[HSE06 hybrid DFT] ScTe (P4/nmm), (110) surface, 11.3 Å film: calculated band gap = 0.00 eV